Calculated properties

compound, symmetry, system, method, remark, result
cubic cadmium telluride (CdTe), "F-43m, #216", fully relaxed (110)[1-10] shear deformation, DFT-PBEsol, the same calculation in r2SCAN missed its lab check; in r2SCAN an instability sets in before the peak, "τ_ideal (true shear stress, first peak) 2.62 GPa"
cubic aluminum antimonide (AlSb), "F-43m, #216", fully relaxed (111)[1-10] shear deformation, DFT (r2SCAN), this method missed its lab check, "τ_ideal (true shear stress, first peak) 5.16 GPa; normalized ideal shear strength τ_max/G 0.192"
tetragonal Ru2Al3, "I4/mmm, #139", "Os2Al3 structure, sheared on the (001) plane in the [010] direction, all other stresses zero", DFT (r2SCAN), this method missed its lab check, "τ_ideal (true shear stress, first peak) 17.8 GPa; normalized ideal shear strength τ_max/G 0.142"
InP, F-43m, "ordered alloy with Bi on 1 of 8 P sites, neutral In8P7Bi cell of symmetry F-43m, in shear on (111) along [11-2], other stresses relaxed", HSE06 on r²SCAN geometries, "not checked against measurements; a rough estimate, from a coarse k-mesh; earlier instabilities weren't tested", ideal shear strength (estimated at the r2SCAN peak strain) 3.96 GPa